DFT results

| compound | space group | functional | result |
|---|---|---|---|
| Hf3Al7 | C2/m, #12 | DFT (r2SCAN) | nearest neighbours (Al–Al) 2.77 Å; nearest neighbours (Hf–Al) 2.79 Å |
| NiMnNp2S5 | Cmc21, #36 | DFT (r2SCAN) | nearest neighbours (Ni–S) 2.22 Å; nearest neighbours (Mn–S) 2.52 Å; nearest neighbours (Np–S) 2.83 Å |
| ScPt3Ge2 | C2/m | DFT (r2SCAN) | nearest neighbours (Pt–Ge) 2.36 Å; nearest neighbours (Sc–Pt) 2.84 Å; nearest neighbours (Sc–Ge) 2.92 Å |
| CuMnTe3 | P-1, #2 | r2SCAN+rVV10 | nearest neighbours (Cu–Te) 2.51 Å; nearest neighbours (Mn–Te) 2.71 Å |
| ScCo4B | P6/mmm | DFT (r2SCAN) | nearest neighbours (Co–B) 2.03 Å; nearest neighbours (Co–Co) 2.39 Å; nearest neighbours (Sc–B) 2.81 Å; nearest neighbours (Sc–Co) 2.81 Å |
| Sr2Ir2Ge | C2/c, #15 | DFT (r2SCAN) | nearest neighbours (Ir–Ge) 2.54 Å; nearest neighbours (Sr–Ir) 3.11 Å |
| thulium borate | C2/c, #15 | DFT (r2SCAN) | nearest neighbours (B–O) 1.44 Å; nearest neighbours (Tm–O) 2.19 Å |
| BaSr4Pt | C2/c | DFT (r2SCAN) | nearest neighbours (Sr–Pt) 2.98 Å; nearest neighbours (Ba–Sr) 4.39 Å |
| Ca5SnSe6 | C2/m | r2SCAN+rVV10 | nearest neighbours (Ca–Se) 2.93 Å; nearest neighbours (Sn–Se) 3.00 Å |
| magnesium indium sulfide | Pnma, #62 | DFT (r2SCAN) | nearest neighbours (In–S) 2.42 Å; nearest neighbours (Mg–S) 2.56 Å |
| ordered Zr0.5Ti0.5As0.5P0.5 | P63mc, #186 | DFT (r2SCAN) | nearest neighbours (Ti–P) 2.46 Å; nearest neighbours (Zr–P) 2.59 Å; nearest neighbours (Ti–As) 2.66 Å |
| HfZr2CoCu2Al3 | Amm2, #38 | DFT (r2SCAN) | nearest neighbours (Cu–Al) 2.49 Å; nearest neighbours (Co–Al) 2.53 Å; nearest neighbours (Hf–Co) 2.59 Å; nearest neighbours (Zr–Co) 2.63 Å |
| Ba2PoF2 | I4/mmm, #139 | r2SCAN+rVV10 | nearest neighbours (Ba–F) 2.64 Å; nearest neighbours (Ba–Po) 3.73 Å |
| CrFe5Rh6 | Immm, #71 | DFT (r2SCAN) | nearest neighbours (Fe–Rh) 2.54 Å; nearest neighbours (Cr–Rh) 2.66 Å |
| antiferroelectric sodium cyanide | - | DFT (r2SCAN) | nearest neighbours (C–N) 1.17 Å; nearest neighbours (Na–N) 2.48 Å |
| HfTi5 | P-62m | DFT (r2SCAN) | nearest neighbours (Ti–Ti) 2.89 Å; nearest neighbours (Hf–Ti) 2.96 Å |